r2SCAN on HSE06 geometries gives Nb on Hf's site next to Sn on Hf's site in monoclinic HfO2 (P21/c) (charge -2, spin 1/2, about C1 symmetry, nucleus: O with 1 Hf at 2.01 Å, 1 Nb at 2.02 Å and 1 Sn at 2.25 Å, 2.02 Å from the atom with the most spin) a ¹⁷O quadrupolar coupling constant CQ of 1.82 MHz and a net spin within the atom's Voronoi cell of 0.040 electrons.

r2SCAN on HSE06 geometries gives Al on Zr's site next to N on O's site in monoclinic ZrO2 (P21/c) (charge +1, spin 1/2, on the O site with 3 Zr at a mean 2.09 Å, about C1 symmetry, nucleus: O with 3 Zr at 2.03 to 2.19 Å, 2.84 Å from the atom with the most spin) (remark: this charge is never the stable one) a ¹⁷O quadrupolar coupling constant CQ of 0.62 MHz and a net spin within the atom's Voronoi cell of 0.020 electrons.

r2SCAN on HSE06 geometries predicts that a defect pair of Sr incorporated on the Hf sublattice and Si incorporated on the Hf sublattice in HfZrO4 (Pc, No. 7) (polar orthorhombic phase, Hf and Zr in alternate (001) planes, charge -1, spin 1/2, about C1 symmetry, nucleus: O with 1 O at 2.07 Å, 1 Hf at 2.14 Å and 2 Zr at 2.15 to 2.27 Å, with the most spin) (remark: this charge is never the stable one) has a ¹⁷O quadrupolar coupling constant CQ of -8.93 MHz and a net spin within the atom's Voronoi cell of 0.563 electrons.

r2SCAN on HSE06 geometries gives a defect pair of N incorporated on the O sublattice and F incorporated on the O sublattice in C-type Y2O3 (charge +1, spin 1/2, about C1 symmetry, nucleus: O with 4 Y at 2.26 to 2.30 Å, 2.95 Å from the atom with the most spin) a ¹⁷O quadrupolar coupling constant CQ of -0.67 MHz and a net spin within the atom's Voronoi cell of 0.025 electrons.

HSE06 hybrid DFT predicts that H in an interstitial position in zircon (ZrSiO4) (charge 0, spin 1/2, about C1 symmetry, nucleus: O with 1 Si at 1.61 Å and 2 Zr at 2.19 Å, 2.19 Å from the atom with the most spin) (remark: this charge is never the stable one; the sign means little, as η is near 1) has a ¹⁷O quadrupolar coupling constant CQ of -2.72 MHz and a ηQ of 0.95.

r2SCAN on HSE06 geometries gives N on O's site next to a vacancy of Al in theta-Al2O3 (C2/m) (charge 0, spin 1, on the Al site with 4 O at a mean 1.77 Å and the O site with 3 Al at a mean 1.83 Å, about Cs symmetry, nucleus: O with 1 N at 1.27 Å and 2 Al at 1.94 to 1.95 Å, 1.27 Å from the atom with the most spin) a ¹⁷O quadrupolar coupling constant CQ of -8.44 MHz and a net spin within the atom's Voronoi cell of 0.344 electrons.

DD-PBE0 on HSE06 geometries predicts that a defect pair of Zr incorporated on the Si sublattice and Zr incorporated on the Si sublattice in low quartz (SiO2) (charge -1, spin 1/2, about C1 symmetry, nucleus: O with 2 Zr at 1.93 to 1.98 Å, 1.98 Å from the atom with the most spin) (remark: a lower, rearranged state exists; the sign means little, as η is near 1) has a ¹⁷O quadrupolar coupling constant CQ of -1.36 MHz.

r2SCAN on HSE06 geometries predicts that a defect pair of a vacancy on the O sublattice and Al incorporated on the Ge sublattice in rutile GeO2 (charge 0, spin 1/2, about C2v symmetry, nucleus: O with 3 Ge at 1.87 to 1.91 Å, 1.88 Å from the atom with the most spin, mean of 2 alike) (remark: this charge is never the stable one) has a ¹⁷O quadrupolar coupling constant CQ of 8.16 MHz and a net spin within the atom's Voronoi cell of 0.026 electrons.

r2SCAN on HSE06 geometries predicts that a defect pair of N incorporated on the O sublattice and Li incorporated on the Mg sublattice in MgO (Fm-3m, No. 225) (charge +3, spin 1/2, about Cs symmetry, nucleus: O with 6 Mg at 2.09 to 2.15 Å, 2.56 Å from the atom with the most spin) has a ¹⁷O quadrupolar coupling constant CQ of 0.92 MHz and a net spin within the atom's Voronoi cell of 0.029 electrons.

r2SCAN on HSE06 geometries predicts that a defect pair of a vacancy on the Ga sublattice and In incorporated on the Ga sublattice in monoclinic Ga2O3 (charge -1, spin 1, on the Ga site with 4 O at a mean 1.84 Å and the Ga site with 6 O at a mean 2.00 Å, about Cs symmetry, nucleus: O with 2 Ga at 1.97 to 1.98 Å, 7.45 Å from the atom with the most spin) has a ¹⁷O quadrupolar coupling constant CQ of -13.7 MHz and a net spin within the atom's Voronoi cell of 0.881 electrons.

PBEsol on HSE06 geometries gives O on N's site next to O on N's site in wurtzite AlN (P63mc) (charge -1, spin 1/2, about C1 symmetry, nucleus: O with 3 Al at 1.79 to 1.85 Å, part of the defect, 3.8 Å from the atom with the most spin) (remark: this charge is never the stable one) a ¹⁷O quadrupolar coupling constant CQ of 2.79 MHz and a net spin within the atom's Voronoi cell of 0.004 electrons.

r2SCAN on HSE06 geometries predicts that a defect pair of Y incorporated on the La sublattice and Si incorporated on the La sublattice in hexagonal La2O3 (charge 0, spin 1/2, about Cs symmetry, nucleus: O with 1 Y at 2.19 Å and 3 La at 2.35 to 2.43 Å, 2.19 Å from the atom with the most spin, mean of 2 alike) (remark: this charge is never the stable one) has a ¹⁷O quadrupolar coupling constant CQ of 0.76 MHz and a net spin within the atom's Voronoi cell of 0.073 electrons.